According to r2SCAN, Ba2InGaO5 [Cmc21] has an energy above the convex hull of 90 meV/atom, a crystal binding energy relative to isolated atoms of 5.00 eV/atom and a calculated density of 6.25 g/cm³.

According to r2SCAN+rVV10, Cu3SeI [P1] has an electric field gradient (EFG) Vzz at selenium nuclei of 4.88 ×10²¹ V/m², an EFG asymmetry (Se) of 0.63, an electric field gradient (EFG) Vzz at iodine nuclei of -32.4 ×10²¹ V/m², an EFG asymmetry (I) of 0.73, a magnitude of CQ(I) of 538 MHz and an I NQR frequency ν_NQR (highest line) of 149 MHz.

At the r2SCAN level, MgTiF6 (magnesium titanium fluoride) [R-3] shows an electron band mass of 28.00 m_e.

According to r2SCAN, Sr2HfRuO6 (strontium hafnium ruthenium oxide) [Fm-3m] has a volume per atom of 13.0 Å³ per atom.

At the r2SCAN+U+rVV10 level, Fr2WBr6 (francium tungsten bromide) [Fm-3m] shows a first-neighbor distance r(W–Br) of 2.56 Å and a first-neighbor distance r(Fr–Br) of 3.82 Å.

According to HSE06, CaIrF6 [C2/m] has a theoretical band-gap energy of 2.15 eV.

According to r2SCAN, CmFe2AsN [Cmcm] has an electronic density of states at the Fermi level N(EF) of 0.39 per eV per atom.

At the r2SCAN+rVV10 level, Cs3H2I [P-3m1] shows an E_form of -0.76 eV/atom.

According to r2SCAN, K3Ge(OH)S3·H2O [P-1] has a mh* at 10° from [011] of 4.2 m_e and a mh* at 26° from [01−1] of 7.4 m_e.

At the r2SCAN level, the La-Zn-Ga compound La3Zn2Ga [Cmmm] shows a hyperbolic spectral bandwidth Δ(ħω) of 0.00 eV and a mean imaginary dielectric constant ε₂ due to interband transitions at wavelengths of 800 to 2500 nm of 34.

According to r2SCAN+rVV10, KLiHg2Cl6 (potassium lithium mercury chloride) [R-3] has a K 3p orbital occupancy per atom of 6.0, an occupied K 3p band centre relative to the VBM of -11.53 eV, a Hg 5d orbital occupancy per atom of 10, an occupied Hg 5d band centre relative to the VBM of -5.03 eV, a Cl 3p orbital occupancy per atom of 5.6 and an occupied Cl 3p band centre relative to the VBM of -1.51 eV.

At the r2SCAN level, ThSO7Te [P2_1/c] shows a mh* at 13° from [101] of 3.2 m_e, an effective mass of holes in the [10−1] direction of 5.2 m_e and a b-axis hole effective mass of 8.8 m_e.

At the r2SCAN level, the Y-Ga-Sn compound YGaSn2 [P4/mmm] shows a shortest Sn–Sn bond length of 3.18 Å and a first-neighbor distance r(Y–Ga) of 3.18 Å.

At the r2SCAN level, the Ta-Ru-Rh-Ga compound TaRuRhGa [I-4m2] shows an average Ta Bader charge of 1.45 e, an average Ru Bader charge of -0.85 e, an average Rh Bader charge of -0.92 e and an average Ga Bader charge of 0.32 e.

According to HSE06, C14H10N6 [P-1] has a theoretical band-gap energy of 4.12 eV.

According to r2SCAN, Nb3Fe5Co3Al [P3m1] has a magnetic moment of 1.16 μB/atom.